Calculated properties

When Au2CuSn4 (C2/m, monoclinic) is calculated with r2SCAN, the shortest distance from Sn to its first shell of neighbours is 2.709 Å and the longest distance from Sn to its first shell of neighbours is 3.384 Å. We ran PET-MAD-S 1.6 (machine-learned potential) on BaAu4Sb2 (R-3m, rhombohedral) and found that its volume is 24.9 Å³/atom.